compound  space group  theory  remark  CaMgS₂O₈–CaMgTe₂O₈ mixing energy (P3̄m1 endmembers as reference) [meV/atom]
CaMgTeSO8  P3m1  MACE-MPA-0+D3(BJ) (machine-learned potential)  doubtful: the cell and its end members may not have kept one structure  45.70